We ran MS-B86bl on a (112̄0) slab of Ta₂NbVN₄ (tantalum niobium vanadium nitride) (P6̄m2) (thickness t = 7.2 Å) (remark: doubtful: it includes the strain energy of another functional's geometry) and found that its surface energy σ is 2.87 J/m². When Ba₂CuF₆ (barium copper fluoride) (Cmce) is calculated with DFT-HSE06, the theoretical energy gap between occupied and unoccupied states is 4.751 eV and the maximum spin magnetic moment on a single atom is 0.822 μB. We ran r2SCAN+SOC on Al substituting for Sn in SiSn (Pmna) (1 in 16) and found that its N(E) within ~0.4 eV of EF is 0.088 states/eV per atom. We ran MVS on a (100) slab of BaFe₂Se₄ (barium iron selenide) (I4/m) (thickness t = 7.7 Å) and found that its magnetic moment per atom is 1.15 μB/atom. When the Co-Al compound Co₃Al (I4/mmm) is calculated with PBEsol+DMFT, the maximum long-time d-shell magnetic moment in the paramagnetic phase is 1.475 μB, the largest equal-time local magnetic moment of any d shell is 1.816 μB and the ratio of the quasiparticle effective mass to the band mass is 3.651. We ran PET-OMat-S (machine-learned potential) on CaYPt2 (P4/mmm) and found that its bulk modulus is 77 GPa. We ran r2SCAN+D3(BJ)-ATM on substitutional Li on the Na site in NaBH₃ (P1̄) (substitution level 1/12) and found that its substitution energy E_sub is 0.11 eV. We ran optB88-vdW on Cu₂GeSSe₂ (Cm) and found that its theoretical energy gap between occupied and unoccupied states is 0.128 eV. When AgPSe (Pnma) is calculated with r2SCAN-L (remark: doubtful: the average over energy may be far from the value at the Fermi level itself, and can even change the other way), the N(E) within ~0.4 eV of EF is 0.132 states/eV per atom. When a (101̄0) slab of Sc-Au-Cu-Zn compound Sc₃Au₂CuZn₃ (P6̄2m) (thickness t = 18.2 Å) is calculated with DFT-r2SCAN, the surface energy σ is 1.61 J/m². We ran GAM on the (001) surface of perovskite YGaO3 (Pnma) (10.5 Å film) and found that its electron affinity is 3.20 eV. When the Ti-V-Mo compound Ti₂VMo₂ (R3̄m) is calculated with GAM (remark: doubtful: it includes the strain energy of another functional's geometry), the formation energy from the elements is -0.02 eV per atom. We ran DFT-PBEsol on MgCdZn₂S₄ (magnesium cadmium zinc sulfide) (P3m1) and found that its bulk modulus is 67 GPa. When a (100) slab of Y-Ni-Al compound YNiAl₂ (Cmmm) (thickness t = 4.2 Å) is calculated with DFT-r2SCAN, the mean NN distance is 2.474 angstrom, the slab thickness d between the centres of the outermost atoms is 2.574 angstrom and the smallest interatomic separation is 2.344 angstrom. We ran rMS-RPBEl on a (110) slab of Ti-Pd-Zn compound TiPdZn₂ (F4̄3m) (thickness t = 10.8 Å) and found that its N(E) within ~0.2 eV of EF is 0.556 states/eV per atom. When the (010) surface of Lu2ZrO5 (Cmcm) (10.9 Å film) is calculated with PET-OMat-S (machine-learned potential), the surface energy σ is 1.17 J/m². When a slab model of the (010) surface of Zr₂PtGe (zirconium platinum germanide) (~8 Å thick, indexed on the ordered crystal's axes, outermost Pt replaced by Au) is calculated with HISS, the theoretical band gap Eg is 0.00 eV. We ran PBEsol+D3 on Hg₅SeTe₄(010) (Cm) (thickness t = 9.1 Å) (remark: doubtful: the cells may differ in a second way, such as a distortion that only some of them made, so their differences needn't come from the stated change) and found that its electron affinity is 4.15 eV. When CuMoO₄-III(001) (thickness t = 17.4 Å) is calculated with DFT (LDA) (remark: not the ground state; doubtful: it includes the strain energy of another functional's geometry), the surface energy σ is 0.82 J/m². When Ru2PtNiSi4 (Amm2) is calculated with N12, the N(E) within ~0.4 eV of EF is 0.477 states/eV per atom. We ran DFT-r2SCAN on a two-dimensional structure of CoFCl (P2₁/m) (1L nanosheet) and found that its ionization energy is 6.59 eV. We ran DFT-HSE06 on LuAlH5F (I4mm) and found that its theoretical band gap Eg is 3.93 eV. When the (11-20) surface of HfNb2VN4 (P3m1) (7.4 Å film) is calculated with DFT-r2SCAN (remark: doubtful), the surface energy σ is 2.41 J/m². We ran r2SCAN+rVV10+SOC on Zr4C2SbS (P-6m2) and found that its N(E) within ~0.4 eV of EF is 0.364 states/eV per atom. We ran DFT-r2SCAN on a neutral missing Sr atom in SrAgCuGe₂ (strontium silver copper germanide) (I4̄m2) (25-atom cell, chemical potentials of the pure elements) and found that its energy of formation is 3.95 eV. When a neutral missing C atom (site 1 of 2) in W₄Mo₂C₃ (tungsten molybdenum carbide) (Cm) (27-atom cell, chemical potentials of the pure elements) is calculated with DFT-HSE06 (remark: doubtful: it includes the strain energy of another functional's geometry), the energy of formation is 0.78 eV. When Se substituting for S in MgZn3STe3 (Amm2) (1 in 4) is calculated with DD-RSH-CAM, the theoretical max. energy gap near EF is 1.797 eV and the theoretical energy gap between occupied and unoccupied states is 1.797 eV. We ran DFT-PBEsol on Sn substituting for Ti (3-fold site) in Ti3AlC2 (P63/mmc) (1 in 24) and found that its N(E) within ~0.4 eV of EF is 0.321 states/eV per atom. We ran PET-OMat-S (machine-learned potential) on the Ba-Sr-Au compound BaSrAu₄ (P6/mmm) and found that its lowest optical phonon frequency at Γ (imaginary shown as negative) is 37.31 cm-1. We ran optB88-vdW on a neutral O interstitial in KCdN₃O₆ (R3) (33-atom cell, chemical potentials of the pure elements) (remark: doubtful: it includes the strain energy of another functional's geometry) and found that its energy of formation is -0.29 eV. We ran PET-MAD-S 1.6 (machine-learned potential) on substitutional In on the Ge site in Ge₃P₄ (P4̄3m) (substitution level 1/24) and found that its substitution energy E_sub is -0.01 eV. We ran PET-OMat-S (machine-learned potential) on substitutional Pb on the Al site (site 2 of 3) in Ga₅Al₃As₈ (gallium aluminum arsenide) (R3m) (substitution level 1/9) and found that its substitution energy E_sub is 1.78 eV.